First-principles data

TiHf5N5(100) surface in C2/m, film thickness 14.1 Å; optB88-vdW; density of states N(E) averaged over approximately EF ± 0.2 eV 0.453 states/eV per atom
RuRh4 in I4/m, (001) surface, 5.7 Å film; PBEsol; density of states N(E) averaged over approximately EF ± 0.2 eV 1.445 states/eV per atom
WNbTa4 in P4/mmm; LDA; density of states N(E) averaged over approximately EF ± 0.2 eV 1.142 states/eV per atom
TaHfS2Se2 in Cm, two-dimensional (2D) nanosheet, 1L; HISS; density of states N(E) averaged over approximately EF ± 0.2 eV 0.263 states/eV per atom
NbPt4Pd2, (110) film, about 11 Å thick (on the ordered crystal's own axes), with Au for the outermost Pd; HSE06; density of states N(E) averaged over approximately EF ± 0.2 eV 0.451 states/eV per atom
Sn2Ag2Mg2Sr(10-10) surface in R-3m, film thickness 6.8 Å; HSE06; density of states N(E) averaged over approximately EF ± 0.2 eV 0.388 states/eV per atom
Sc3Zn2Ga in P4/mmm; HSEsol; density of states N(E) averaged over approximately EF ± 0.2 eV 0.515 states/eV per atom
ordered Hf0.6Ti0.4C(010) surface in Immm, film thickness 9.0 Å; optB88-vdW; density of states N(E) averaged over approximately EF ± 0.2 eV 0.167 states/eV per atom
Zn2AgSc in Fm-3m; LDA; density of states N(E) averaged over approximately EF ± 0.2 eV 0.387 states/eV per atom; ⟨vF⟩ 5.783 10⁵ m/s
Al2Ba3Ge2(100) surface in Immm, film thickness 8.6 Å; r2SCAN; density of states N(E) averaged over approximately EF ± 0.2 eV 0.878 states/eV per atom
Sc2N(001) surface in I41/amd, film thickness 4.7 Å; r2SCAN; density of states N(E) averaged over approximately EF ± 0.2 eV 0.850 states/eV per atom
D019 SnTi3; rev-vdW-DF2; density of states N(E) averaged over approximately EF ± 0.2 eV 1.128 states/eV per atom
Ru4WV5(110) surface in P4/mmm, film thickness 6.3 Å; r2SCAN+SOC; density of states N(E) averaged over approximately EF ± 0.2 eV 0.892 states/eV per atom
NiTiGe2(100) surface in P4/nmm, film thickness 3.7 Å; HSE06; density of states N(E) averaged over approximately EF ± 0.2 eV 0.671 states/eV per atom
VSn2 in I4/mcm, (101) surface, 10.3 Å film; BEEF-vdW; density of states N(E) averaged over approximately EF ± 0.2 eV 0.770 states/eV per atom
PdSr2Ba(001) surface in Cmcm, film thickness 5.2 Å; HSE06; density of states N(E) averaged over approximately EF ± 0.2 eV 0.693 states/eV per atom